First-principles data

| Crystal | System | Functional | Remark | Atoms-in-molecules (AIM) charge on C in the ground state [e] | Bader charge on C in the core-hole state, including the charge of the hole [e] | Gain in QTAIM electron population of the adsorbate due to the core hole (exaggerates the charge transfer) |
|---|---|---|---|---|---|---|
| CH3-functionalized a-SiO2 with 4.1 Si-CH3 sites per nm² | C atom (in a molecule with no bond to the surface; bonded to 4 C) of intact adsorbed dicobalt hexacarbonyl tert-butylacetylene, coverage 0.69 per nm² | r²SCAN on r²SCAN+rVV10 geometries | one small patch, and a learned potential made the glass | 0.14 | -0.97 | 0.03 |